{"formula": "Ca2Ag2Sn2Te5", "sg": "P3m1", "xc": "hybrid DFT (HSE06)", "calculated Eg [eV]": 1.07}